Task: estimate the GGA-PBEsol result for (Sr, Ta) co-doped monoclinic Hf$_{0.5}$Zr$_{0.5}$O$_2$ (P21/c) with 3.12% Sr and 6.25% Ta on the cation sites (unstressed, disorder represented by a single Zr$_{15}$Hf$_{14}$Ta$_2$SrO$_{64}$ quasirandom cell) (remark: not checked against measurements).
Answer: energy relative to the polar Pca21 phase -50.9 meV per formula unit

Q: What does LDA give for Sc,W co-doped antipolar orthorhombic Pbca ZrO$_2$ with 12.5% Sc and 6.25% W on the cation sites (unstressed, disorder represented by a single Zr$_{26}$Sc$_4$W$_2$O$_{64}$ quasirandom cell) (remark: not checked against measurements)?
A: The energy relative to the polar Pca21 phase is -9.8 meV per formula unit.

Q: What does LDA give for centrosymmetric orthorhombic (Pbcn) Hf$_{0.75}$Zr$_{0.25}$O$_2$ with Ge dopants on 3.12% of the metal sites (unstressed, disorder represented by a single Hf$_{23}$Zr$_8$GeO$_{64}$ quasirandom cell) (remark: not checked against measurements)?
A: The energy relative to the polar Pca21 phase is 110.5 meV per formula unit.

Task: estimate the HSE06 on r2SCAN+rVV10 geometries result for antipolar orthorhombic (Pbca) Hf0.5Zr0.5O2 with N on 3.12% of the anion sites and F on 3.12% of the anion sites (unstressed, disorder represented by a single Hf$_{16}$Zr$_{16}$O$_{60}$N$_2$F$_2$ quasirandom cell) (remark: not checked against measurements).
Answer: energy relative to the polar Pca21 phase -9.4 meV per formula unit

Q: What does r²SCAN give for Ho-doped, O-deficient tetragonal ZrO$_2$ (P42/nmc) with Ho on 6.25% of cation sites and compensating vacancies on 1.56% of O sites (unstressed, disorder represented by a single Zr$_{30}$Ho$_2$O$_{63}$ quasirandom cell) (remark: the same calculation in r2SCAN+rVV10 missed its lab check)?
A: The energy relative to the polar Pca21 phase is 3.9 meV per formula unit.

Task: estimate the r2SCAN+rVV10 result for ZrO$_2$ in the tetragonal P42/nmc phase with 6.25% zinc and 6.25% tungsten substitution on the cation sublattice (unstressed, disorder represented by a single Zr$_{28}$Zn$_2$W$_2$O$_{64}$ quasirandom cell) (remark: this method missed its lab check).
Answer: energy relative to the polar Pca21 phase 6.3 meV per formula unit

Task: estimate the r²SCAN result for HfO$_2$:Al,H (antipolar Pbca, Al = 3.12% of cations, H = 1.56% of anions) (unstressed, disorder represented by a single Hf$_{31}$AlO$_{63}$H quasirandom cell) (remark: not checked against measurements).
Answer: energy relative to the polar Pca21 phase -7.1 meV per formula unit

Q: What does HSE06 on r2SCAN+rVV10 geometries give for Sr,Nb co-doped antipolar orthorhombic Pbca ZrO$_2$ with 3.12% Sr and 6.25% Nb on the cation sites (unstressed, disorder represented by a single Zr$_{29}$Nb$_2$SrO$_{64}$ quasirandom cell) (remark: not checked against measurements)?
A: The energy relative to the polar Pca21 phase is -7.6 meV per formula unit.

Task: estimate the HSE06 on r2SCAN+rVV10 geometries result for monoclinic Sr:HfO$_2$ (space group P21/c) with 6.25% Sr on the cation sublattice, 3.12% compensating vacancies on the O sublattice and sequential dopant filling of adjacent cation layers perpendicular to the polar phase's c axis (Hf$_{30}$Sr$_2$O$_{62}$ supercell, cell shape and volume relaxed to zero stress) (remark: not checked against measurements).
Answer: energy relative to the polar Pca21 phase -59.2 meV per formula unit

Q: What does GGA-PBEsol give for monoclinic (P21/c) Hf0.75Zr0.25O2 with Al on 12.5% of the cation sites and compensating vacancies on 3.12% of the O sites (stress-free, one quasi-random Hf21Zr7Al4O62 cell) (remark: not checked against measurements)?
A: The energy relative to the polar Pca21 phase is -61.4 meV per formula unit.

Task: estimate the GGA-PBEsol result for Ti-doped monoclinic Hf$_{0.25}$Zr$_{0.75}$O$_2$ (P21/c) with 3.12% of cation sites substituted (unstressed, disorder represented by a single Zr$_{24}$Hf$_7$TiO$_{64}$ quasirandom cell) (remark: not checked against measurements).
Answer: energy relative to the polar Pca21 phase -55.6 meV per formula unit

Q: What does GGA-PBEsol give for monoclinic (P21/c) HfO2 with Sr on 6.25% of the cation sites and Mo on 6.25% of the cation sites (stress-free, one quasi-random Hf28Sr2Mo2O64 cell) (remark: not checked against measurements)?
A: The energy relative to the polar Pca21 phase is -38.4 meV per formula unit.

Task: estimate the GGA-PBEsol result for monoclinic (P21/c) Hf0.75Zr0.25O2 with Ga on 12.5% of the cation sites and compensating vacancies on 3.12% of the O sites (stress-free, one quasi-random Hf21Zr7Ga4O62 cell) (remark: not checked against measurements).
Answer: energy relative to the polar Pca21 phase -31.8 meV per formula unit

Task: estimate the HSE06 on r2SCAN+rVV10 geometries result for m-phase ZrO$_2$ (P21/c), Mg dopant at 3.12% of cation sites, O vacancies at 1.56% (charge-compensating) and 3.12% (uncompensated) of O sites (unstressed, disorder represented by a single Zr$_{31}$MgO$_{61}$ quasirandom cell) (remark: not checked against measurements).
Answer: energy relative to the polar Pca21 phase -53.9 meV per formula unit

Task: estimate the HSE06 on r2SCAN+rVV10 geometries result for ZrO$_2$ in the tetragonal P42/nmc phase with 6.25% scandium and 6.25% vanadium substitution on the cation sublattice (unstressed, disorder represented by a single Zr$_{28}$Sc$_2$V$_2$O$_{64}$ quasirandom cell) (remark: the same calculation in r2SCAN+rVV10 missed its lab check).
Answer: energy relative to the polar Pca21 phase -18.0 meV per formula unit

Q: What does HSE06 on r2SCAN+rVV10 geometries give for tetragonal (P42/nmc) ZrO2 with Ba on 3.12% of the cation sites and Nb on 6.25% of the cation sites (stress-free, one quasi-random Zr29Nb2BaO64 cell) (remark: the same calculation in r2SCAN+rVV10 missed its lab check)?
A: The energy relative to the polar Pca21 phase is 16.2 meV per formula unit.